Formula & Symmetry & Method & Result \\
\hline
As2Te2S & No. 14 & hybrid DFT (HSE06) & calculated lowest direct bandgap 1.60 eV; bandgap calculated with spin–orbit coupling (SOC) 1.49 eV \\
Zn2TeS & No. 115 & hybrid DFT (HSE06) & calculated lowest direct bandgap 1.93 eV \\